Computed values

With r²SCAN, we obtain for a ZrZn2/AlGaN2(10-10) stack a γ_int of 0.09 J/m^2.
Calculations on a PtBi/4H-SiC(000-1) stack with r²SCAN yield a γ_int of 0.76 J/m^2.
With r²SCAN, we obtain for a GdB6/4H-SiC(000-1) stack a γ_int of 2.18 J/m^2.
Calculations on a VNi3/AlGaAs2(110) stack with r²SCAN yield a γ_int of 0.94 J/m^2.
With r²SCAN, we obtain for PdSn on BeTe(001) a γ_int of 0.90 J/m^2.
With r²SCAN, we obtain for a Ti2AlN/β-Ga2O3(-201) stack a γ_int of -3.93 J/m^2.
With r²SCAN, we obtain for an Y2C/GaN(000-1) stack a γ_int of -1.35 J/m^2.
Calculations on a Hf5Si3/InGaAs2(001) stack with r²SCAN yield a γ_int of 0.16 J/m^2.
Calculations on Mg3La on 4H-SiC(000-1) with r²SCAN yield a γ_int of 1.06 J/m^2.
Calculations on an YH2/ZnO(10-10) stack with r²SCAN yield a γ_int of -4.31 J/m^2.
With r²SCAN, we obtain for Be on 4H-SiC(0001) a γ_int of 2.02 J/m^2.
Calculations on a BePd/Si(111) stack with r²SCAN yield a γ_int of 0.38 J/m^2.
With r²SCAN, we obtain for a Ca5Au2/CdTe(001) stack a γ_int of -2.12 J/m^2.
Calculations on a WGe2/InAlP2(001) stack with r²SCAN yield a γ_int of 1.27 J/m^2.
With r²SCAN, we obtain for a CoSi/Si(001) stack, with Ag segregated at the interface a γ_int of 1.55 J/m^2.
With r²SCAN, we obtain for Ta2B on ZnO(000-1) a γ_int of -0.92 J/m^2.
Calculations on a Zr2Pd/AlGaN2(000-1) stack with r²SCAN yield a γ_int of -0.51 J/m^2.
With r²SCAN, we obtain for a C49-TiSi2/Si(110) stack, with S segregated at the interface a γ_int of 1.00 J/m^2.
Calculations on a Ni3Sb/α-Ga2O3(0001) stack with r²SCAN yield a γ_int of 1.38 J/m^2.
Calculations on WSi2 on Si(111), with segregated As with r²SCAN yield a γ_int of 1.59 J/m^2.
With r²SCAN, we obtain for an ErGa3/AlN(000-1) stack a γ_int of 1.43 J/m^2.
Calculations on a Hf/InAlP2(001) stack with r²SCAN yield a γ_int of -1.32 J/m^2.
Calculations on a Ti3SiC2/c-BN(110) stack with r²SCAN yield a γ_int of 1.21 J/m^2.
With r²SCAN, we obtain for an IrGe/AlGaN2(0001) stack a γ_int of 1.73 J/m^2.